Calculated properties

PdNi₅PtGe₄ [P3m1], Al on the Ge site (Al_Ge) (8-fold site), 1 out of 12 by SG4 => DOS within ~0.4 eV of EF 0.555 states/eV per atom